Computed values

When orthorhombic HfTi2FeOs2Al6 (Imm2, orthorhombic) is calculated with HISS, the energy relative to the composition-weighted average of HfTi2Os3Al6 and HfTi2Fe3Al6 in their Imm2 forms is -16.39 meV atom⁻¹.